1. amorphous mixed oxide of indium, gallium and zinc in the atomic proportions 2:1:3, O atom (bonded to 2 In and 2 Zn at 1.96 to 2.20 Å), quenched, defect-free, sample ID 5: r²SCAN with semicore states (remark: such values missed their lab check; a learned potential made the glass) quadrupole coupling C_Q of ¹⁷O -2.38 MHz
2. amorphous SiO2 with 4.1 F per nm², ligand transfer F* + Si(CH3)3(NMe2) → NMe2* + SiF(CH3)3, which hands NMe2 to a top Si atom (originally bonded to 3 O and 1 F), 1.45 nm² cell: r²SCAN+rVV10 (remark: this method missed its lab check on barriers; a higher saddle may lie on the way; one patch of a glass that a learned potential made; the surface is metastable, as it has a lower form) activation barrier (from the adsorbed state) 1.08 eV, transition-state energy (relative to the separated reactants) 0.53 eV, reverse barrier (from the adsorbed products) 1.09 eV, overall barrier (largest rise from any state to a later one, desorption included) 1.08 eV
3. S diffusion along the Σ3 (112)[1-10] symmetric tilt grain boundary in bcc Mo: PBEsol (remark: the same calculation in r2SCAN missed its lab check) migration barrier of the S interstitial or interstitialcy (along [1-10]) 1.35 eV, migration barrier of the S interstitial or interstitialcy (along [11-1]) 1.42 eV
4. hydroxylated bixbyite Y2O3(111), with 3.1 bridging OH per nm², surface O atom (bonded to 3 Y, and to Zn of the adsorbate; 0.2 Å below the adsorbate-free surface's top heavy atom) beside the adsorbed product of the step O-H* + ZnEt2 → O-ZnEt* + C2H6, coverage 0.52 per nm²: r²SCAN on r²SCAN+rVV10 geometries (remark: the product may have lower forms) Bader charge of O (ground state) -1.39 e, Bader charge of O (with the core hole, counting its charge) -0.84 e
5. aluminum nitride AlN, complex of zirconium substituting for aluminum and sulfur substituting for nitrogen, charge +1, spin 1/2, about Cs symmetry, nucleus: Al with 4 N at 1.86 to 1.90 Å, 3.23 Å from the atom with the most spin, mean of 2 alike: DD-PBE0 on HSE06 geometries (remark: the isotropic part lacks core polarization) isotropic ²⁷Al hyperfine coupling a 6.52 MHz, axial ²⁷Al hyperfine coupling b (A∥ = a + 2b) 0.86 MHz
6. TiCpCl adsorbed on Si/Ti-terminated Ti5Si3(0001): r²SCAN+rVV10//rev-vdW-DF2 (remark: the same calculation in rev-vdW-DF2 missed its lab check; run without spin, with rev-vdW-DF2's change with spin added; the program warned about an electronic state) formation energy (against Ti(s), CH4(g), HCl(g) and H2(g)) 1.46 eV
7. Zr_Zn-doped Zn2SnO4 (P4122) at 3.12% Zn-site occupancy, 7.7×10²⁰ cm⁻³, neutral impurity under periodic boundary conditions, site surrounded by 6 O, site-symmetry group 2, cell held at the undoped r2SCAN lattice, without spin-orbit coupling: r2SCAN (remark: the same calculation in HSE06 missed its lab check; another form is close in energy, and other methods may prefer it) calculated change in the band gap (undoped host with as many electrons in jellium) -0.021 eV, rise of the absorption edge (undoped host with as many electrons in jellium) 1.361 eV, optical effective mass (undoped host with as many electrons in jellium) 0.469 m_e, unscreened plasma energy (undoped host with as many electrons in jellium) 2.13 eV
8. monoclinic HfO2, complex of titanium substituting for hafnium and lutetium substituting for hafnium, charge +2, spin 3/2, about C1 symmetry, nucleus: Hf with 7 O at 2.03 to 2.29 Å, 2.29 Å from the atom with the most spin: PBEsol on HSE06 geometries (remark: hardly checked against measurements for such a metal; the isotropic part lacks core polarization) isotropic ¹⁷⁷Hf hyperfine coupling a -8.13 MHz, axial ¹⁷⁷Hf hyperfine coupling b (A∥ = a + 2b) -0.01 MHz
9. indium zinc oxide (amorphous, 2 In per 1 Zn), O atom (bonded to 2 In and 2 Zn at 2.01 to 2.13 Å), quenched, defect-free, sample ID 6: r²SCAN with semicore states (remark: such values missed their lab check; a learned potential made the glass) quadrupole coupling C_Q of ¹⁷O -2.26 MHz
10. gaseous AgCl(PH3), name: chloro(phosphine)silver: binary-encounter-Bethe (BEB) theory on G0W0 levels//ωB97X-D3(BJ) (remark: not checked against measurements) peak total electron-impact ionization cross section 14.4 Å², electron energy at the peak of the ionization cross section 70 eV
11. reaction Rh(CH2CHCHCH2)(Cp)* + O* → Rh(CH2CHCHCH2)* + cyclo[CH(O)CHCHCHCH]* on Rh(211): rev-vdW-DF2 (remark: this method missed its lab check; the path may rise further; a much lower path may exist; only an estimate, as no saddle converged) activation barrier from the separately adsorbed reactants 2.82 eV
12. amorphous In-Ga oxide (In:Ga = 2:1), O atom (bonded to 4 In; 2.97 Å from the defect) at an O vacancy (charge 0; the missing O was bonded to 4 In; nearest metals In at 1.8 Å, In at 2.1 Å, In at 2.3 Å, In at 2.7 Å and Ga at 3.7 Å): r2SCAN (remark: not checked against measurements; a learned potential made the glass; with the core hole its sign may differ) initial-state O 1s binding-energy shift (relative to its element's mean in the defect-free film) 0.35 eV, initial-state O 1s binding-energy shift (relative to the same atom without the defect) 0.09 eV
13. polar orthorhombic (Pca21) ZrO2 with Lu on 6.25% of the cation sites and compensating vacancies on 1.56% of the O sites, +2% biaxial strain relative to the polar phase's (001) plane, lowest-energy orientation for this phase, one Zr30Lu2O63 SQS cell: r²SCAN+rVV10 volume per cation site 34.87 Å³, mean in-plane stress (positive if tensile) 5.7 GPa
14. ethylenediamine-assisted hydrolysis of the Ge–Si bond in GeH2(SiH3)-SiH3 (SiGe cluster model) in aqueous solution, direct mechanism with no adduct intermediate, 3 additional explicit waters, etchant concentration 1 mol/L: r²SCAN-D4/SMD//B3LYP-D4 (remark: this method missed its lab check) Gibbs energy of the reactant complex relative to the separated reactants (25 °C) 26.0 kJ/mol
15. indium zinc oxide (amorphous, 1 In per 2 Zn), O atom (bonded to 1 In and 3 Zn; 3.60 Å from the defect) at an O vacancy with one H 2.6 Å away (charge -1; as H on metal; the missing O was bonded to 2 In and 1 Zn; the metals nearest to the vacant site are Zn at 1.7 Å, In at 1.7 Å, In at 1.9 Å, In at 3.2 Å and Zn at 3.7 Å): LAK on r²SCAN geometries (remark: such values missed their lab check; a learned potential made the glass; metals trap two of the electrons, and in HSE06 such forms are almost never as stable as charge +1) quadrupole coupling C_Q of ¹⁷O 2.15 MHz
16. a-HfO2 on monolayer MoS2, Hf atom (bonded to 7 O at 2.01 to 2.73 Å; 2.5 Å from the defect's centre; 5.3 Å into the amorphous HfO2 from the interface) at an O vacancy (charge +2; 5.1 Å into the amorphous HfO2 from the interface) in a stack: PBEsol ΔSCF on HSE06+D3(BJ) geometries (remark: atoms' shifts narrowly missed their lab check; one small model of the interface; includes a wider rearrangement of the stack; the frozen core made Hf's shifts 21% too large in test molecules) core-level Hf 4f binding-energy shift (relative to the same atom without the defect) 0.56 eV, initial-state part of the Hf 4f shift (relative to the same atom without the defect) 0.56 eV, final-state (screening) part of the Hf 4f shift (relative to the same atom without the defect) 0.00 eV
17. bare β-Si3N4(0001), F atom (in F3Si; bonded to Si; one of 2 alike) of reacted SiF4 (split into F3Si (on N and Si) and F (on Si)), coverage 0.67 per nm²: r²SCAN ΔSCF on r²SCAN+rVV10 geometries (remark: its lab check passed, but had no case like this; the surface is metastable, as it has a lower form; other products may be lower) core-level F 1s binding energy (from the vacuum level of the adsorbate-free surface, calibrated to one measured line) 693.20 eV
18. Mn_4 on clean RuO2(110), unreacted with the surface: RPBE (remark: the same calculation in r2SCAN+rVV10 missed its lab check; rests on an intact structure that is metastable against reacting with the surface; the slab's magnetism may be an artefact) energy of the heaped or upright form less the flat-lying form 1.10 eV
19. the reaction SiCl3CH3* → SiCl2CH3* + Cl* on Si-terminated Mo5Si3(110): harmonic transition-state theory on RPBE//rev-vdW-DF2 log10 of the backward rate constant in s⁻¹ (300 °C, per site at unit coverages) -0.5, log10 of the reaction probability per collision from the gas (300 °C) -14.6
20. amorphous mixed oxide of indium, gallium and zinc in the atomic proportions 5:1:6, Zn atom (bonded to 3 O and 1 H; to 4 O without the defect; 1.65 Å from the defect) at an O vacancy holding one H (charge -1; as H on metal; the missing O was bonded to 1 In and 2 Zn; nearest metals Zn at 1.9 Å, Zn at 2.0 Å, In at 2.4 Å, In at 2.7 Å and Zn at 2.8 Å): HSE06 on r²SCAN geometries (remark: such values missed their lab check; a learned potential made the glass; metals trap two of the electrons, and in HSE06 such forms are almost never as stable as charge +1) quadrupole coupling C_Q of ⁶⁷Zn -11.5 MHz
21. Ge(110), with one H on each top Ge atom, after adsorbing 17.7 O per nm², reaction H2O(g) → O(surface) + H2(g), 1.36 nm² cell: HSE06//r²SCAN+rVV10 (remark: r2SCAN+rVV10 missed its lab check on metals; a rebuilt layer, which a real surface needn't reach) mean reaction energy (from zero up to this coverage) 0.06 eV
22. tungsten nitride WN (space group Pm-3m), osmium substituting for tungsten, chemical potentials bounded by the elemental phases or spontaneous vacancy formation, competing compounds not considered: RPBE on r²SCAN geometries (remark: not checked against measurements) solution energy (W-rich, Os from bulk Os) 1.69 eV, solution energy (N-rich, Os from bulk Os) 1.21 eV
23. O at the grain boundary of a Σ3 (112)[1-10] symmetric tilt bicrystal of fcc Al, interstitial, 5.12 solute atoms/nm²: LAK + Landauer transport (remark: the same calculation in r2SCAN missed its lab check on pure metals' clean boundaries; the solute changed the boundary's structure; may not be converged) specific resistance added to the clean boundary's 0.255 fΩ m², specific resistance 0.605 fΩ m², mean electron reflection probability 45.6 %, Landauer conductance per area 0.7530 ×10¹⁵ S/m²
24. slab model of the tetragonal Hf0.5Zr0.5O2 (100) surface (P42/nmc, free-standing, 8 cation layers), cations ordered in alternating Hf and Zr planes, 3 HCl added to each face of the 37 Å² surface cell, Miller indices for a 3.6 × 3.6 × 5.2 Å cell: one-shot HSE06 on r²SCAN+rVV10 orbitals and geometries (remark: not checked against measurements) surface energy (mean of both faces, relative to the crystal and free HCl at 0 K) -0.3 J/m², energy relative to the bulk monoclinic (P21/c) phase and free HCl at 0 K 45.0 meV per cation, energy of the crystal that it was cut from relative to the bulk monoclinic (P21/c) phase 125.5 meV per cation